{"formula": "MgScCu2(110) slab", "sg": "#225", "case": "4.5 Å film", "xc": "HSE06", "remark": "doubtful: it includes the strain energy of another functional's geometry", "surface energy [J/m2]": 1.2}
{"formula": "ZnSn2", "sg": "Fm-3m", "case": "neutral H interstitial, 24-atom cell, Sn-rich", "xc": "r2SCAN", "defect formation energy [eV]": 1.1}
{"formula": "Ag3Cu2", "sg": "I4/mmm", "case": "(110) surface, 4.0 Å film", "xc": "LDA", "remark": "doubtful", "density of states within about 0.2 eV of the Fermi level [states/eV per atom]": 0.278}
{"formula": "Ba2MgCu3As4", "sg": "#115", "case": "neutral As vacancy (V(As)) (site 3 of 3), 30-atom cell, from the pure elements", "xc": "PET-OMAD-S (machine-learned potential)", "defect formation energy [eV]": 2.8}
{"formula": "MgHfZn", "sg": "P4/nmm", "case": "(100) surface, 6.4 Å film", "xc": "optB88-vdW", "remark": "doubtful: it includes the strain energy of another functional's geometry", "surface energy [J/m2]": 1.4}
{"formula": "PtAgBi2O6", "sg": "#146", "case": "neutral O vacancy (V(O)) (4-fold site), 30-atom cell, from the pure elements", "xc": "LDA", "remark": "doubtful: it includes the strain energy of another functional's geometry", "defect formation energy [eV]": 2.3}
{"formula": "WMoSe3Te", "sg": "#187", "case": "neutral Se antisite on the W site (Se(W)), 48-atom cell", "xc": "DD-RSH-CAM", "theoretical widest gap near the Fermi level [eV]": 0.370}
{"formula": "ZrTi2SnSe8", "case": "neutral Ti vacancy (V(Ti)) in a sheet, 24-atom cell", "xc": "r2SCAN", "ionization energy [eV]": 6.0}
{"formula": "Nb2WSi6", "sg": "#21", "case": "neutral W vacancy (V(W)), 36-atom cell", "xc": "r2SCAN", "mean outward shift of the defect site's first shell of neighbours [Å]": -0.074, "largest shift of a host atom [Å]": 0.142}
{"formula": "TaW2MoP4", "sg": "#156", "case": "Hf replacing W (Hf(W)) (site 1 of 2), 1 in 8", "xc": "PBEsol", "density of states within about 0.4 eV of the Fermi level [states/eV per atom]": 0.382}
{"formula": "cubic ceria", "case": "Si replacing O (Si(O)), 1 in 32", "xc": "MGGAC", "net spin moment of the cell [μB]": 4.005, "largest spin moment on one atom [μB]": 0.393}
{"formula": "ScPd(010) slab", "sg": "#63", "case": "9.8 Å film", "xc": "HSE06", "remark": "doubtful: it includes the strain energy of another functional's geometry", "surface energy [J/m2]": 1.1}
{"formula": "Ge3Si7C2", "sg": "#156", "case": "neutral Ge vacancy (V(Ge)) (next to 4 Si), 48-atom cell, from the pure elements", "xc": "SCAN", "remark": "doubtful: it includes the strain energy of another functional's geometry", "defect formation energy [eV]": 1.9}
{"formula": "zinc-blende aluminum nitride", "case": "Cr replacing Al (Cr(Al)), 1 in 27", "xc": "PBEsol", "theoretical gap between filled and empty levels [eV]": 0.000}
{"formula": "Ti3Ir2Si3", "sg": "#63", "case": "Ag replacing Ir (Ag(Ir)), 1 in 12", "xc": "r2SCAN", "lattice constant a [Å]": 3.813, "lattice constant b [Å]": 10.06, "lattice constant c [Å]": 12.41, "mean distance from the doped site to its 4 nearest neighbours [Å]": 2.454, "change in volume per atom [%]": 0.406}
{"formula": "LiCe2O3H(100) slab", "sg": "#71", "case": "8.6 Å film", "xc": "PBEsol", "density of states within about 0.2 eV of the Fermi level [states/eV per atom]": 1.554, "spin polarisation near the Fermi level [%]": 87.49, "largest spin moment on one atom [μB]": 0.788}
{"formula": "FrZnBi(11-20) slab", "sg": "#187", "case": "9.4 Å film", "xc": "optPBE-vdW", "ionization energy [eV]": 3.5}
{"formula": "CaNiIn2(001) slab", "sg": "#63", "case": "3.8 Å film", "xc": "AM05", "theoretical band gap [eV]": 0.0}
{"formula": "Ir3RhAl4", "sg": "#139", "xc": "optB88-vdW", "remark": "doubtful: it includes the strain energy of another functional's geometry", "energy of formation [eV/atom]": -0.9}
{"formula": "CdNb2O6 (cadmium metaniobate)", "sg": "#38", "xc": "HSE06", "density [g/cm³]": 3.715, "mean distance to the nearest neighbour [Å]": 1.880, "lattice constant a [Å]": 5.554, "lattice constant b [Å]": 5.939, "lattice constant c [Å]": 10.69, "mean distance from Nb to its nearest neighbour [Å]": 1.733, "observed": "CdNb2O6 (Pbcn): density = 5.93 g/cm³ (single crystal, 290 K)"}
{"formula": "Mg3La3AuIn2", "sg": "#157", "case": "neutral La vacancy (V(La)), 27-atom cell", "xc": "AM05", "density of states within about 0.4 eV of the Fermi level [states/eV per atom]": 0.883}
{"formula": "Ba4Ca3MgGe4", "sg": "#6", "xc": "LDA", "remark": "doubtful: it includes the strain energy of another functional's geometry", "energy of formation [eV/atom]": -0.7}
{"formula": "TaW", "sg": "P-1", "case": "(100) surface, 10.5 Å film", "xc": "HSE06", "work function [eV]": 3.9}
{"formula": "Nb2V2CN3", "sg": "#156", "case": "neutral N interstitial (N(i)), 32-atom cell", "xc": "HSE06", "density of states within about 0.4 eV of the Fermi level [states/eV per atom]": 0.259}
{"formula": "CoNi4Cu", "sg": "#123", "xc": "EAM (force field)", "bulk modulus [GPa]": 169}
{"formula": "Sn3Ge5", "sg": "#25", "case": "neutral Ge vacancy (V(Ge)) (site 1 of 3), 32-atom cell, Sn-rich", "xc": "PET-MAD-S 1.6 (machine-learned potential)", "defect formation energy [eV]": 2.0}
{"formula": "GaS", "sg": "Pnnm", "case": "(100) surface, 10.4 Å film", "xc": "HSE06", "remark": "doubtful: it includes the strain energy of another functional's geometry", "surface energy [J/m2]": 0.2}
{"formula": "BaCoTe2O8", "sg": "#12", "xc": "PBEsol+SOC", "largest spin moment on one atom [μB]": 2.574, "largest orbital moment on one atom, in size [μB]": 0.134}
{"formula": "Hf2TiSiC4(11-20) slab", "sg": "#156", "case": "5.1 Å film", "xc": "optB88-vdW", "remark": "doubtful: it includes the strain energy of another functional's geometry", "surface energy [J/m2]": 2.1}
{"formula": "ZrP2O6F2", "sg": "#164", "xc": "r2SCAN+D3(BJ)", "volume [Å³/atom]": 13}
{"formula": "Ba3Si2As4", "sg": "#15", "xc": "PBEsol", "energy of formation [eV/atom]": -0.8}
{"formula": "GaAlBSb3", "sg": "#44", "xc": "PET-OMAD-S (machine-learned potential)", "bulk modulus [GPa]": 61}